Computed values

AlP:C (F-43m, N_C = 7.6×10²⁰ cm⁻³, 3.12% of Al sites), periodic neutral impurities, r2SCAN lattice of the undoped host, spin-orbit coupling neglected by HSE06 on r2SCAN geometries (remark: not checked against measurements) → C character at the bottom of the conduction band 2.4 %, CBM spin splitting (minority − majority) 0.044 eV